| Compound | Space group | Case | Theory | Remark | Formation enthalpy [eV] |
|---|---|---|---|---|---|
| tetragonal TaNb14Sb | P4/mmm, No. 123 | neutral point defect v(Nb) (site 1 of 5), 32-atom cell, from the pure elements | r²SCAN+SOC | doubtful: it includes the strain energy of another functional's geometry | 2.80 |
| SrMg4Zn | Pmma | neutral Mg vacancy (next to 8 Mg, 2 Sr and 2 Zn), 24-atom cell, from the pure elements | rev-vdW-DF2 | doubtful: it includes the strain energy of another functional's geometry | 0.80 |
| tetragonal SrLa2InN | P4/mmm, No. 123 | neutral point defect v(Sr), 30-atom cell, from the pure elements | optB88-vdW | doubtful: it includes the strain energy of another functional's geometry | 2.38 |
| triclinic Sn5Ge5Si6 | P1, No. 1 | neutral point defect v(Sn) (site 3 of 5), 32-atom cell, from the pure elements | PBEsol+D3(BJ) | doubtful: it includes the strain energy of another functional's geometry | 1.66 |
| ZnHfN2 | I-42d | neutral N vacancy, 32-atom cell, from the pure elements | PBEsol | - | 3.61 |
| orthorhombic LaSc2BiO6 | Pmm2, No. 25 | neutral point defect v(O) (next to 2 Bi and 2 Sc), 30-atom cell, from the pure elements | r²SCAN | - | 4.34 |
| tetragonal ScRu2P2 | I4/mmm, No. 139 | neutral point defect Ar(i), 25-atom cell, from the pure elements | PBEsol | - | 8.55 |
| orthorhombic SrMg2In6 | Immm, No. 71 | neutral point defect v(In) (5-fold site), 36-atom cell, from the pure elements | PET-OMAD-S (machine-learned potential) | doubtful: a label or description may not fit the structure that was computed | 0.44 |
| cubic IrAsTe | P213, No. 198 | neutral point defect v(As), 48-atom cell, from the pure elements | BEEF-vdW | doubtful: it includes the strain energy of another functional's geometry | 3.28 |
| K2PbSSe | P-1 | neutral S-on-Se antisite, 30-atom cell, from the pure elements | PBEsol | doubtful: it relaxed to a cell whose proportions differ from the given one's by over 8% | -0.01 |
| monoclinic TaIrO4 | C2/m, No. 12 | neutral point defect v(Ta), 48-atom cell, from the pure elements | MACE-MPA-0 (machine-learned potential) | - | 7.58 |
| orthorhombic ZrSb | Cmcm, No. 63 | neutral point defect H(i), 36-atom cell, Sb-rich | LDA | doubtful: it includes the strain energy of another functional's geometry | -1.42 |
| rhombohedral strontium titanate | R-3c, No. 167 | neutral point defect v(Ti), 40-atom cell, from the pure elements | PBEsol | - | 15.21 |
| rhombohedral YScSe2 | R3m, No. 160 | neutral point defect v(Se) (site 2 of 2), 28-atom cell, from the pure elements | r²SCAN+SOC | doubtful: it includes the strain energy of another functional's geometry | 4.91 |
| LiSc2RuO6 | P21/c | neutral O vacancy (site 2 of 3), 40-atom cell, from the pure elements | HSE06 | not the ground state; doubtful: it includes the strain energy of another functional's geometry | 3.19 |
| triclinic Pb3S2Te | P-1, No. 2 | neutral point defect v(Pb) (next to 3 S and 3 Te), 24-atom cell, from the pure elements | HSE06 | doubtful: it includes the strain energy of another functional's geometry | 2.43 |
| MgAl2Se4 | I-4 | neutral Al vacancy (site 1 of 2), 35-atom cell, from the pure elements | r²SCAN+rVV10 | doubtful: it includes the strain energy of another functional's geometry | 5.70 |
| triclinic HfZr2NbTe8 | P-1, No. 2 | neutral point defect Te(Zr), 24-atom cell, from the pure elements | MS-PBEl | doubtful: it includes the strain energy of another functional's geometry | 3.64 |
| Hg3ZrS2Cl6 | P21/c | neutral Zr vacancy, 48-atom cell, from the pure elements | HSE06 | doubtful: it includes the strain energy of another functional's geometry | 13.19 |
| trigonal KNiAu3C6N6 | P312, No. 149 | neutral point defect H(i), 34-atom cell, from the pure elements | PET-OMat-S (machine-learned potential) | - | 0.25 |
| La4SbAs2Te | P2/m | neutral Sb vacancy, 32-atom cell, from the pure elements | HSE06 | doubtful: it includes the strain energy of another functional's geometry | 3.52 |
| trigonal Ba3Rh2BiO9 | P-3m1, No. 164 | neutral point defect C(i), 30-atom cell, from the pure elements | LDA | doubtful: it includes the strain energy of another functional's geometry | -1.04 |
| trigonal MgZnAl | P31m, No. 157 | neutral point defect v(Zn) (next to 6 Al and 3 Mg), 27-atom cell, from the pure elements | optB88-vdW | doubtful: it includes the strain energy of another functional's geometry | 0.97 |
| tetragonal Mg3Pd12Al | P4/mmm, No. 123 | neutral point defect v(Mg) (site 1 of 2), 32-atom cell, from the pure elements | PBEsol | - | 3.33 |